Calculated properties

Crystal  Case  Method  Remark  Energy relative to AcBbA BaAcB stacking [meV per unit cell]  Distance from the top atomic plane of the lower layer to the bottom atomic plane of the upper layer [angstrom]
bilayer of α-In2Se3-type Al2Se3 (fourfold side down) on α-In2Se3-type Al2Se3 (fourfold side up) with its upper layer shifted 5/6 of the cell's long diagonal from AcBbA AcCbA stacking  sites lettered from the bottom, anions in capitals, AcBbA BaAcB is at 1/3  r2SCAN+rVV10  not checked against measurements  37.67  3.675